First-principles data

When the reaction [CH3O3S]* + Ru(tmm)(CO)3 → [CH3O3S]Ru(tmm)(CO)2* + CO (Ru(tmm)(CO)3 = tricarbonyl(trimethylenemethane)ruthenium) at a full inhibitor layer of methanesulfonic acid (bound by MeSO3H + NH2* → CH3SO3* + NH3; 3.4 per nm²) on a-Si₃N₄ with 4.3 NH₂/nm² and 4.3 NH/nm² (1.16 nm² cell, gas at 10 Pa) is calculated with transition-state theory on ωB97M-V//r2SCAN+rVV10 (remark: not checked against measurements; its edge-sharing tetrahedra may be unusually reactive; one patch of a glass that a learned potential made; the slab has a lower form; with estimated vibrations), the kB T² d ln k_des/dT for the gaseous product at 250 °C is 0.12 eV and the common logarithm of k_des in s⁻¹ for the volatile product at 250 °C is 12.4.

We ran transition-state theory on HSE06-D3(BJ)//r2SCAN+rVV10 on the reaction O-H* + SiMe2Cl2 → O-SiMe2Cl* + HCl (SiMe2Cl2 = dichlorodimethylsilane) on methyl-terminated amorphous SiO₂ with residual OH (2.8 Si-CH₃ and 1.4 OH per nm²), a model of SiOCH (1.45 nm² cell, gas at 10 Pa) (remark: not checked against measurements; one patch of a glass that a learned potential made; the slab may have a lower form) and found that its kB T² d ln k_des/dT for the gaseous product at 250 °C is 0.25 eV and its common logarithm of k_des in s⁻¹ for the volatile product at 250 °C is 12.2.